compound  space group  system  functional  remark  result
BaPd2Ge(11-20) surface  #166  8.7 Å film  DFT (PBEsol)  -  N(E) within ~0.2 eV of E_F 0.837 states/eV per atom
Ti2IrGe2  P4/mnc  (100) surface, 6.4 Å film  HSE03  -  N(E) within ~0.2 eV of E_F 0.401 states/eV per atom
SrScP  -  (100) film, about 10 Å thick (on the ordered crystal's own axes), with Sn for the outermost Sc  hybrid DFT (HSE06)  -  N(E) within ~0.2 eV of E_F 0.613 states/eV per atom
W8Ru  I4/mmm  (110) surface, 13.3 Å film  hybrid DFT (HSE06)  -  N(E) within ~0.2 eV of E_F 0.641 states/eV per atom
Mn3FeNi2(110) surface  #123  6.0 Å film  DFT (r2SCAN)  -  N(E) within ~0.2 eV of E_F 0.635 states/eV per atom; spin polarisation of the electronic states near the Fermi level -51.23 %; max. atomic spin moment m_s 3.939 μ_B
NbRhNi2  #59  -  SOGGA  -  N(E) within ~0.2 eV of E_F 0.488 states/eV per atom
Ti3Nb2Al2(0001) surface  #166  13.3 Å film  DFT (PBEsol)  -  N(E) within ~0.2 eV of E_F 1.183 states/eV per atom
PdAgZn2  P4/mmm  -  vdW-DF2  -  N(E) within ~0.2 eV of E_F 0.328 states/eV per atom; mean Fermi velocity ⟨v_F⟩ 9.380 10⁵ m/s
Au2Sb  #194  -  DFT (PBEsol)  -  N(E) within ~0.2 eV of E_F 0.343 states/eV per atom
Ta8Mo(110) surface  #139  13.9 Å film  SG4  -  N(E) within ~0.2 eV of E_F 1.224 states/eV per atom
MgLa2Zn  Fm-3m  (110) surface, 8.0 Å film  hybrid DFT (HSE06)  -  N(E) within ~0.2 eV of E_F 0.635 states/eV per atom
MgPt2Si2(010) surface  #12  10.3 Å film  WC  -  N(E) within ~0.2 eV of E_F 0.377 states/eV per atom
MoRuGe4(010) surface  #11  5.2 Å film  BEEF-vdW  -  N(E) within ~0.2 eV of E_F 0.519 states/eV per atom
TaRuGe  #187  -  r²SCAN+rVV10  -  N(E) within ~0.2 eV of E_F 0.460 states/eV per atom; mean Fermi velocity ⟨v_F⟩ 6.288 10⁵ m/s
HfZrCSi  P4/mmm  (110) surface, 10.0 Å film  r²SCAN+SOC  -  N(E) within ~0.2 eV of E_F 0.158 states/eV per atom
MnNi3Ga  #15  -  DFT (r2SCAN)  -  N(E) within ~0.2 eV of E_F 0.648 states/eV per atom; spin polarisation of the electronic states near the Fermi level -34.78 %; max. atomic spin moment m_s 3.600 μ_B
HfNbAg  P4/nmm  -  r²SCAN+SOC  -  N(E) within ~0.2 eV of E_F 0.767 states/eV per atom
YMn2Si2(100) surface  #139  5.8 Å film  hybrid DFT (HSE06)  -  N(E) within ~0.2 eV of E_F 0.461 states/eV per atom; spin polarisation of the electronic states near the Fermi level 5.61 %; max. atomic spin moment m_s 3.674 μ_B
MoCr8  -  slab model of the (101) surface, about 8 Å thick ({310} on the underlying cubic axes)  DFT (r2SCAN)  -  N(E) within ~0.2 eV of E_F 0.958 states/eV per atom
Hf3TiBi4  Pmmn  sheet, 2 layers  SCAN+rVV10  doubtful  N(E) within ~0.2 eV of E_F 0.584 states/eV per atom
TaNb2Ru5(100) surface  #55  10.8 Å film  DFT (PBEsol)  -  N(E) within ~0.2 eV of E_F 0.782 states/eV per atom
HfPd2Ag  P4/mmm  (110) surface, 9.6 Å film  HSE12s  -  N(E) within ~0.2 eV of E_F 0.371 states/eV per atom
Ta3Pt4  #139  -  hybrid DFT (HSE06)  -  N(E) within ~0.2 eV of E_F 0.341 states/eV per atom
TiNbWAl(110) surface  #216  9.0 Å film  DFT (r2SCAN)  -  N(E) within ~0.2 eV of E_F 0.650 states/eV per atom